Formula  Symmetry  System  Method  Remark  Highest zone-center phonon frequency [cm-1]
Cd3S2Se  Immm  at 1.5 GPa  GGA-PBEsol  without LO-TO splitting  244
Hf5Hg  P4/mmm  -  r²SCAN  without LO-TO splitting  142
Pb2SnSTeSe  Imm2  -  GGA-PBEsol  doubtful: it relaxed to a cell whose proportions differ from the given one's by over 8%; without LO-TO splitting  170
cubic ordered Hf₀.₅Ti₀.₅Ru  Fm3̄m, #225  (001)-plane biaxial strain: +2.4%, cell clamped out of plane  SevenNet-0 (machine-learned potential)  without LO-TO splitting  153